DFT results

r2SCAN+U gives the aluminum chromium tungsten oxide AlCrWO6 in P-31c an ab-plane effective electron mass of 2.4 m₀ and an electron m* (∥ c) of 1.5 m₀. r2SCAN+rVV10 gives Rb2VTe2S in P-1 an effective mass of electrons at an angle of 10° to [10−1] of 1.5 m₀, an effective electron mass along a direction 6° from [010] of 3.2 m₀ and an effective mass of electrons at an angle of 23° to [1−11] of 20 m₀. DFT (r2SCAN) gives gamma-Na2B4O7 an effective mass of electrons at an angle of 20° to [110] of 0.57 m₀, an effective mass of electrons at an angle of 20° to [1−10] of 0.60 m₀ and an effective mass of electrons at an angle of 9° to [111] of 0.74 m₀. r2SCAN+U predicts that the lanthanum cobalt aluminum oxide La2CoAlO6 in R-3 has an ab-plane effective electron mass of 1.5 m₀ and an electron m* (∥ c) of 1.4 m₀. r2SCAN+U predicts that KCo(SO4)2 in P-1 has an effective mass of electrons at an angle of 9° to [110] of 31 m₀. DFT (r2SCAN) predicts that Ba2Cu(PO4)2 in C2/m has an effective mass of electrons along the crystallographic b axis of 7.0 m₀ and an effective electron mass at 3° to the a direction of 25 m₀. r2SCAN+rVV10 predicts that the thallium uranium neptunium selenide Tl3U2NpSe6 in C2/m has an electron m* (∥ a) of 0.31 m₀, an effective mass of electrons along the crystallographic b axis of 0.35 m₀ and a m_e* (⊥ ab) of 4.5 m₀. r2SCAN+rVV10 predicts that CuAsTeSe in R3m has an ab-plane effective electron mass of 0.37 m₀ and an electron m* (∥ c) of 0.60 m₀. r2SCAN+U gives the indium titanium oxide In2TiO3 in Pnma an effective mass of electrons along the crystallographic b axis of 0.47 m₀, an electron m* (∥ c) of 0.53 m₀ and an electron m* (∥ a) of 0.67 m₀. DFT (r2SCAN) predicts that the francium indium oxide FrInO2 in I-42d has an ab-plane effective electron mass of 0.29 m₀ and an electron m* (∥ c) of 0.30 m₀. DFT (r2SCAN) predicts that KHo(SO4)2·H2O in P21/c has an effective mass of electrons along the crystallographic b axis of 0.57 m₀, an electron m* (∥ c) of 0.57 m₀ and an electron effective mass m* parallel to the reciprocal axis a* of 0.59 m₀. r2SCAN+U predicts that alluaudite-like NaCo3(HPO4)2(PO4) has an electron m* (∥ c) of 48 m₀. r2SCAN+rVV10 gives LiI·H2O in Pmma an electron m* (∥ c) of 0.36 m₀, an electron m* (∥ a) of 0.51 m₀ and an effective mass of electrons along the crystallographic b axis of 0.63 m₀. DFT (r2SCAN) gives KCN in R3m an ab-plane effective electron mass of 1.2 m₀ and an electron m* (∥ c) of 0.81 m₀. DFT (r2SCAN) gives SmYNCl3 in C2/m an effective mass of electrons along the crystallographic b axis of 1.2 m₀, an effective electron mass at 7° to the a direction of 1.6 m₀ and a conduction-band effective mass at 7° from the normal to the (001) plane of 5.7 m₀. DFT (r2SCAN) predicts that the rubidium sodium tin oxide RbNa3SnO4 in I41/a has an ab-plane effective electron mass of 0.43 m₀ and an electron m* (∥ c) of 0.44 m₀.